Computed values

Task: estimate the DFT-r2SCAN result for Al4 Hf1 Nb1 [F-43m].
Answer: absorption cross section per unit volume of a small sphere in water from 400 to 700 nm 11 μm²/μm³ and absorption cross section per unit volume of a small sphere in water from 700 to 1350 nm 5.2 μm²/μm³